Calculated properties

formula & symmetry & functional & result \\
\hline
CsNaAg2Cl4 & I222 & r2SCAN+rVV10 & electron effective mass 0.63 electron masses \\
SbNS2Cl6 & Immm & r2SCAN+rVV10 & mean Bader basin volume (Sb) 12.2 Å³; mean Bader basin volume (N) 14.4 Å³; mean Bader basin volume (S) 23.5 Å³; mean Bader basin volume (Cl) 29.8 Å³ \\
LuOsH5 & Cmcm & r2SCAN & electrons per atom (filled shells, Lu 5d) 1.9; band centre from the valence band top (filled shells, Lu 5d) -3.87 eV; electrons per atom (filled shells, Lu 4f) 14; band centre from the valence band top (filled shells, Lu 4f) -4.51 eV; electrons per atom (filled shells, Os 5d) 7.2; band centre from the valence band top (filled shells, Os 5d) -2.38 eV \\
La6AuZn5 & Immm & r2SCAN & plasma frequency 3.23 eV; rms Fermi velocity 3.25 ×10⁵ m/s; resistivity times mean free path 18.2 ×10⁻¹⁶ Ω m²; lowest plasma frequency 2.84 eV; highest plasma frequency 3.49 eV; resistivity times mean free path along best axis 16.1 ×10⁻¹⁶ Ω m² \\